Task: estimate the TASK result for silicon on the zinc site with added hydrogen near the interface of a-Al2O3 on a-InGaZn4O7 (2.6 Å into the a-InGaZn4O7 from interface 1) (remark: one site in one model; a metastable level in HSE06; the same calculation in HSE06 missed its lab check).
Answer: transition level above valence band of amorphous InGaZn4O7 (+2/+1) 1.01 eV

Q: What does binary-encounter-Bethe (BEB) theory on Hartree-Fock orbitals with an ωB97M-V threshold give for gaseous GeHEt2 (name: diethylhydridogermanium) (remark: not checked against measurements)?
A: The total electron-impact ionization cross section at 8 eV is 0.116 Å², the total electron-impact ionization cross section at 10 eV is 0.512 Å², the total electron-impact ionization cross section at 12 eV is 1.09 Å², the total electron-impact ionization cross section at 15 eV is 2.53 Å², the total electron-impact ionization cross section at 20 eV is 5.97 Å² and the total electron-impact ionization cross section at 30 eV is 10.9 Å².